Computed values

HSEsol run on GeO4Zr (P2_1/c) finished: calculated E_gap = 4.2 eV
mBEEF run on Sc4SeTe2 (R-3m) finished: D(E) averaged from about 0.2 eV below to about 0.2 eV above E_F = 0.899 states/eV per atom
AM05 run on Sr2MnGe2OS6 (P-421m), spins ferromagnetic finished: magnetic moment per atom = 0.4 μB/atom
r²SCAN run on ThSnS3 (P21/m) finished: transverse elastic wave velocity in the polycrystal = 2.207 km/s, Debye characteristic temperature from elastic data = 247.5 K